PET-OMat-S (machine-learned potential) predicts that TiMoGeSi3 [C2] has a cell volume per atom of 14.3 Å3/atom.

As measured, AlN (P63mc) has an electron affinity of 1.9 eV. HSE06@PBE gives a (10-10)-oriented surface of layered hexagonal AlN [P6₃/mmc, No. 194] (thickness t = 11.5 Å) a conduction band minimum below the vacuum level of 2.60 eV.

vdW-DF-cx predicts that the (10-10) surface of C14 Laves phase CaLi2 [P63/mmc] (10.6 Å film) (remark: doubtful: it includes the strain energy of another functional's geometry) has a surface energy γ of 0.70 J m-2.

PBE gives a (100)-oriented surface of tetragonal PdRuGdSi₂ [I-4m2, No. 119] (thickness t = 8.2 Å) (remark: doubtful) a mean density of states in a window of roughly ±0.2 eV centred on EF of 0.664 states/eV per atom.